Calculations on a surface Ir atom (bonded to 9 Ir, and to C and Co of the adsorbate; 0.1 Å above the adsorbate-free surface's top heavy atom) beside intact adsorbed CoCp2 on pristine Ir(111) (adsorbed at an areal density of 0.98/nm²) with r2SCAN on r2SCAN+rVV10 geometries (remark: partly dissociated, with a bond stretched by over 18%; may be in another magnetic state) yield a Bader charge on Ir in the ground state of -0.01 e and a net Bader charge of the core-ionized iridium atom, core-hole charge included of -0.16 e.
With r²SCAN, we obtain for an extra Ir atom in porous organosilicate glass (SiCOH) with two methyl groups to three Si (charge 0, mean over cells) (remark: the glass is a bond-switching model; a saddle is unconfirmed) a Bader charge of Ir at the transition state of migration of -0.17 e, a M<sub>tot</sub> at the migration TS of 1 μ_B, a d<sub>NN</sub>(Ir) at the migration transition state of 1.55 Å and an E<sub>strain</sub>(TS) of the amorphous host, migration of 6.91 eV.
Calculations on an extra Ir atom in borophosphosilicate glass with three B and two P to 14 Si (charge 0, mean over cells' lowest sites) with r²SCAN (remark: the glass is a bond-switching model) yield an electrons lost by Ir according to Bader charge analysis of 0.20 e and a spin moment of the whole cell (N↑ − N↓) of 1 μ_B.
With r²SCAN, we obtain for an extra Ir atom in amorphous Hf2Si2O5N2 (charge 0, mean over cells' lowest sites) (remark: a learned potential made the glass) an electrons lost by Ir according to Bader charge analysis of -0.20 e and a spin moment of the whole cell (N↑ − N↓) of 1 μ_B.
Calculations on substitutional Ir on the Si site in ZrSi<sub>2</sub> (Cmcm) (most favorable crystallographically distinct site) with r²SCAN yield a QTAIM atomic charge q(Ir) of -1.38 e, a magnetic moment on the Ir atom of 0 μ_B, a defect relaxation volume of 1.3 Å³, a shortest Ir-Si interatomic distance of 2.50 Å and a shortest Ir-Zr interatomic distance of 2.85 Å.
Calculations on substitutional Ir on the N site in TaN (P-6m2) with r²SCAN yield a QTAIM atomic charge q(Ir) of -1.27 e, a magnetic moment on the Ir atom of 0 μ_B, a defect relaxation volume of 17.7 Å³, a shortest Ir-Ta interatomic distance of 2.39 Å and a shortest Ir-N interatomic distance of 2.95 Å.